Within r2SCAN, Cu3PS4 in P-43m is found to have a real part of the dielectric constant at a wavelength of 633 nm of 9.8 and an imaginary part of the dielectric constant at a wavelength of 633 nm of 2.4. Ta2VIr in P42/mmc was studied in r2SCAN, where its optical reflectivity R at 450 nm equals 63 %, its optical reflectivity R at 550 nm equals 65 %, its optical reflectivity R at 633 nm equals 64 % and its optical reflectivity R at 650 nm equals 64 %. MoPt₆Al in P4/mmm was studied in r2SCAN, where its atomic volume equals 15.1 Å³ per atom. La₄PtPSe₂ in P2/m was studied in r²SCAN+rVV10, where its avg. Bader vol. (La) equals 22.7 Å³, its avg. Bader vol. (Pt) equals 34.4 Å³, its avg. Bader vol. (P) equals 32.1 Å³ and its avg. Bader vol. (Se) equals 33.4 Å³. ordered Sr₁.₅Ca₀.₅LaTe₃ in C2/m was studied in r²SCAN+rVV10, where its elastic constant C11 equals 103 GPa, its elastic constant C12 equals 13.1 GPa, its elastic constant C13 equals 16.9 GPa, its elastic constant C22 equals 77.7 GPa, its elastic constant C23 equals 44.0 GPa and its elastic constant C33 equals 73.4 GPa. Within r2SCAN, Sc₃CuGa₂ in P-3m1 is found to have an atomic volume of 18.1 Å³ per atom. C₁₅H₁₂N₄O in P-1 was studied in r²SCAN+rVV10 shifted to the HSE06 gap, where its direct absorption edge (α = 1 μm⁻¹) equals 3.24 eV, its calculated absorption onset relative to the band gap equals 0.03 eV, its direct absorption edge (α = 10 μm⁻¹) equals 3.68 eV, its α_direct at λ = 589 nm equals 0.00 per μm and its ideal solar conversion efficiency of a 0.5 micron thick PV cell without phonon-assisted absorption equals 2.6 %. Within HSE06, C₁₄H₁₄BrNO₄ in P2₁ is found to have a calculated electronic band gap of 3.46 eV. CsZnScF₆ in Imma was studied in r2SCAN, where its calculated minimum vertical gap between the valence and conduction bands equals 5.66 eV. Within r²SCAN+rVV10, Rb₂AgVS₄ in Fddd is found to have a mean Bader charge on rubidium atoms of 0.83 e, a mean Bader charge on silver atoms of 0.36 e, a mean Bader charge on vanadium atoms of 1.58 e and a mean Bader charge on sulfur atoms of -0.90 e. mercurous fluoride (HgF) in I4/mmm was studied in r²SCAN+rVV10 shifted to the HSE06 gap, where its ordinary refractive index at 589 nm equals 2.08 and its index of refraction along c at a wavelength of 589 nm equals 2.54. Li₆CuF₁₂ in R-3 was studied in r2SCAN, where its ρλ along the worst axis equals 105 ×10⁻¹⁶ Ω m² and its transport spin polarization Pt equals -100 %. Within r2SCAN, TaVCrRu in P4mm is found to have a real part of the dielectric constant at a wavelength of 633 nm of 2.5 and an imaginary part of the dielectric constant at a wavelength of 633 nm of 32. LaRhIrO₆ in P-31c was studied in r2SCAN, where its in-plane (ab) hole effective mass equals 3.1 m0 and its hole effective mass along the c axis equals 9.2 m0. LaRh₃Bi in Imma was studied in r2SCAN, where its absorption cross section per particle volume (C_abs/V) for a small sphere immersed in water, 400 to 700 nm equals 16 μm²/μm³ and its absorption cross section per particle volume (C_abs/V) for a small sphere immersed in water, 700 to 1350 nm equals 4.6 μm²/μm³. Within r2SCAN, Zr₄SnSbN₂ in P-6m2 is found to have a N-site Vzz of -0.26 ×10²¹ V/m², an EFG asymmetry parameter η at the N site of 0.00, an absolute value of the nuclear quadrupole coupling constant of nitrogen of 0.127 MHz and a highest pure quadrupole resonance frequency of nitrogen of 0.095 MHz. Cs₃LiHg₂F₉ in P-3m1 was studied in r2SCAN, where its atomic volume equals 17.3 Å³ per atom. Within r²SCAN+U, perovskite rubidium cobalt fluoride is found to have an electron DOS effective mass of 37 m0, an electron effective density of states (Nc) at 300 K of 5.6e+21 per cm³, a separation between the lowest conduction band and the next one of the same spin of 0.77 eV, an effective mass of holes of 13 m0, a hole density-of-states effective mass of 23 m0 and a Nv at 300 K of 2.7e+21 per cm³. Nb₆AlTe in Pm-3 was studied in r2SCAN, where its calculated Eg^SOC equals 0.00 eV. UCoGe in Pnma was studied in r2SCAN, where its shortest Co–Ge bond length equals 2.45 Å and its shortest U–Co bond length equals 2.84 Å. Within r²SCAN+rVV10, RbBeTiSe₃ in P2₁/m is found to have an atomic volume of 24.3 Å³ per atom. Within r2SCAN, Y₁₂Co₅Sn in Immm is found to have an Y 4d partial density of states at the Fermi level per eV per Y atom of 0.44, a Co 3d partial density of states at the Fermi level per eV per Co atom of 0.35, a Sn 5s partial density of states at the Fermi level per eV per Sn atom of 0.011 and a Sn 5p partial density of states at the Fermi level per eV per Sn atom of 0.18. HfPd2Cu in P4/mmm was studied in r2SCAN, where its interband imaginary permittivity ε″ at 3 eV equals 11 and its interband imaginary permittivity ε″ at 5 eV equals 13. Within r²SCAN+rVV10, LiH₄IO₆·H₂O in P-1 is found to have a shear modulus G of 18.3 GPa, an elastic modulus of 47.1 GPa, a Poisson's ratio (μ) of 0.29, a theoretical density of 3.19 g cm⁻³, a bulk modulus of 33.7 GPa and a universal anisotropy of 1.4.